Calculated properties

When the reaction La* + 3 Cl* + 2 Hdmae(g) → La vacancy + LaCl(dmae)2(g) + 2 HCl(g) (dmae = 2-dimethylaminoethoxide) at a top La atom (originally bonded to 8 Cl) on LaCl3(10-10) surface (simulation cell with a 1.96 nm² cross-section parallel to the surface) is calculated with rev-vdW-DF2//r2SCAN+rVV10 (remark: r2SCAN+rVV10 missed its lab check on which materials etch), the overall reaction energy, normalized per atom removed is 4.31 eV. When the reaction Ru(Me-amd)2(CO)2* → Ru(Me-amd)(CO)2* + Me-amd* on Ru(0001) precovered with 13.2 Al per nm² (1.59 nm² cell, Me-amd: N,N'-dimethylacetamidinate) is calculated with RPBE//rev-vdW-DF2 (remark: the surface itself rearranges; the search may have missed a lower arrangement of the layer; DFT didn't follow the whole path), the apparent activation barrier, referenced to the gas-phase reactant is 0.60 eV. We ran LAK on r2SCAN geometries on F-43m ZnTe with [In_Zn] = 1.1×10²¹ cm⁻³ (6.25% of Zn sites) (periodic impurity array (q = 0), undoped r2SCAN+rVV10 latt. params., w/o SOC) (remark: not checked against measurements; its carriers are neither clearly free nor bound) and found that its total moment μ_tot per dopant is 1 μ_B, its atom-resolved magnetic moment M(In) is 0.23 μ_B and its magnetic moment on the atoms neighboring In is 0.42 μ_B. When dissociative electron attachment to gas-phase GeF4(NH3) yielding F⁻ and GeF3(NH3) is calculated with CCSD(T)//ωB97X-D3(BJ) (remark: not checked against measurements), the 0 K thermochemical limit for the reaction is 2.18 eV.